CuIrAl10 (Pmmm), 1 + 1 superlattice | PBEsol | volume: 15 Å3/atom
Co2AgAl (P4/mmm) | PBEsol | volume: 13 Å3/atom
BaAg2ZnSi (Imm2) | r2SCAN | volume: 23 Å3/atom
MoRuSi (Pnma) | PET-MAD-S 1.6 (machine-learned potential) | volume: 14 Å3/atom
Cu2TlInSe4 (I-4), 1 + 1 superlattice | PET-OMat-S (machine-learned potential) | volume: 26 Å3/atom
Sn3Pb3SeSTe4 (P1), 2 + 2 superlattice | PET-OMat-S (machine-learned potential) | volume: 32 Å3/atom
TiCo2P2 (P-3m1) | SevenNet-l3i5 (machine-learned potential) | volume: 13 Å3/atom
MgZnSi (P42/mmc), 1 + 1 superlattice | PET-OMat-S (machine-learned potential) | volume: 19 Å3/atom